DFT results

1. polar o-ZrO2 with 3.12% of the cations replaced by Mg and 1.56% of the O sites left vacant as compensation, fully relaxed (zero stress), one Zr31MgO63 SQS realization, single ferroelectric domain, Voigt axes 1 ∥ long lattice vector and 3 ∥ P counted from fluorite: DFT-PBEsol (remark: not checked against measurements) elastic constant C44 76 GPa, elastic constant C55 75 GPa, elastic constant C66 110 GPa
2. amorphous indium gallium oxide (1:5 In:Ga) with one O replaced by Cl, O site, d(O–Ga) = 1.85, 1.86 Å and d(O–In) = 2.18 Å in the pristine structure, EF = E_CBM, chemical potentials from ½Cl2 and ½O2: HSE06 (relaxed in HSE06) (remark: a learned potential made the glass; not checked against measurements; one site in one model) formation energy (charge +1) 2.42 eV
3. free-standing pristine monolayer 1T-PtSe2, in a periodic sheet of 48 atoms: r²SCAN+rVV10 net spin moment 0.00 μB, radius of the widest straight channel through the sheet (to the nuclei) 1.22 Å
4. the aqueous reaction HF + Si(OH)3(N(SiH3)2) → SiF(OH)3 + SiH3(NHSiH3), undissociated molecules at 1 mol/L in pure water, no explicit solvent: r²SCAN-D4/SMD//B3LYP-D4 (remark: checked against only a few measurements; the continuum hydrates HF too weakly) Gibbs energy of reaction at 25 °C -79.3 kJ/mol
5. clean m-ZrO2(001), etch step *Zr + *OH + HF(g) → *Zr-F + H2O(g) (HF turning OH into H2O; once the site has reacted with 1 HF), cell area 1.07 nm²: r²SCAN+rVV10 (remark: not checked against measurements; the surface is metastable, as it has a lower form) adsorption energy before reaction (negative if bound) -0.93 eV, reaction energy (from the separated reactants to the separated products) 0.72 eV, reaction energy (from the separated reactants to the separated products, at the best site found) -0.18 eV, reaction energy (from the separated reactants to the adsorbed products, before desorption) -1.10 eV
6. Ti_4/TaC(100) (clean surface), unreacted with the surface: DFT-PBEsol (remark: the same calculation in r2SCAN+rVV10 missed its lab check; its magnetic state differs between methods) energy of the heaped or upright form less the flat-lying form 2.77 eV
7. the reaction Ta((CH3)3CN)(NH3)* → Ta((CH3)3CN)(NH2)* + H* on N-terminated ε-TaN(10-11): harmonic transition-state theory on optB88-vdW//rev-vdW-DF2 (remark: the same calculation in rev-vdW-DF2 missed its lab check on barriers) log10 of the forward rate constant in s⁻¹ (200 °C) 7.7, log10 of the forward rate constant in s⁻¹ (300 °C) 8.5, log10 of the forward rate constant in s⁻¹ (400 °C) 9.1, log10 of the backward rate constant in s⁻¹ (300 °C, per site at unit coverages) -7.1
8. monoclinic HfO2 (space group P21/c), Re on Hf's site, net spin 2 μB at charge +1 and 3 μB at charge 0: DFT-HSE06 (remark: a lower electronic state was found; the host also self-traps holes; such barriers missed their lab check, and real ones can be far lower) Marcus capture barrier (hole capture at charge 0) 0.32 eV